DFT results

[r2SCAN+rVV10] Al2Mg2S3Te2 [P-3m1], at a temperature of 300 K: median mean free path of heat-carrying phonons = 26 nm, median speed of heat-carrying phonons = 2.3 km s⁻¹, median τph (heat carriers) = 13 ps
[r2SCAN] Ca4N12P6S [I-43m], at a temperature of 300 K: median mean free path of heat-carrying phonons = 7.2 nm, median speed of heat-carrying phonons = 3.1 km s⁻¹, median τph (heat carriers) = 2.8 ps